First-principles data

r2SCAN+rVV10 run on Na8Bi2Te (sodium bismuth telluride) [Immm] finished: a-axis hole effective mass = 0.22 m0, hole effective mass along the b axis = 1.4 m0, m*_h,∥c = 7.0 m0
r²SCAN run on InNb6S8 [P-3] finished: elastic constant C11 = 159 GPa, elastic constant C12 = 50.7 GPa, elastic constant C13 = 62.5 GPa, elastic constant C33 = 237 GPa, elastic constant C44 = 69.3 GPa, elastic constant C14 = 0.4 GPa
r²SCAN run on SnP2O6 [Cc] finished: hole effective mass along the b axis = 1.7 m0, hole band mass in a direction inclined at 3° to [001] = 2.2 m0, effective mass of holes at 3° to the bc-plane normal = 23 m0
r²SCAN run on MgRhSb (magnesium rhodium antimonide) [Pnma] finished: Bader volume averaged over Mg sites = 6.6 Å³, Bader volume averaged over Rh sites = 23.1 Å³, Bader volume averaged over Sb sites = 28.5 Å³
HSE06 run on Tl2Cu3(SeO3)6 [P-1] finished: maximum absolute site-projected moment within Cu spheres = 0.77 μB
r²SCAN run on intermetallic MnRh5Al4 [P4/mmm] finished: d(log moment)/d(log volume) = 0.25, bulk modulus of elasticity = 204 GPa
r2SCAN+U run on MnCrTiO6 (manganese chromium titanium oxide) [P4_2nm] finished: atomic volume = 9.7 A^3/atom
r2SCAN+rVV10 run on Ba3Cd2As4 [C2/m] finished: electric field gradient V_zz at Cd = -4.12 ×10²¹ V/m², asymmetry parameter of the electric field gradient at Cd = 0.80